Computed values

Q: What does DFT-LDA give for CrVZrN3 (P3m1) ((0001)-plane biaxial strain: +1.5%)?
A: The energy relative to the unstrained cell is 6.104 meV/atom and the mean in-plane stress, positive in tension is 6.907 GPa.